First-principles data

We ran r²SCAN+rVV10 on Ni3Fe (P63/mmc) and found that its formation enthalpy is -0.11 eV/atom.

When the (100) facet of V2Al3 (P4/m) (9.0 Å film) is calculated with DFT-LDA, the electronic DOS in a window of about ±0.2 eV centered on the Fermi energy is 0.794 states/eV per atom.

When ZnHgSe2 (Cm) is calculated with r²SCAN, the density is 6.780 g cm⁻³, the mean NN distance is 2.512 Å, the lattice parameter a is 15.46 Å, the unit-cell edge length b is 4.160 Å, the c lattice constant is 7.268 Å and the ∠(a, c) of the conventional cell is 117.4 °.

We ran rev-vdW-DF2 on the (100) facet of YPd2Sn2 (P4/nmm) (6.6 Å film) and found that its electronic DOS in a window of about ±0.2 eV centered on the Fermi energy is 0.664 states/eV per atom.